Computed values

Within r²SCAN, HfV2 (space group I41/amd) is found to have a formation energy of 0.03 eV/atom.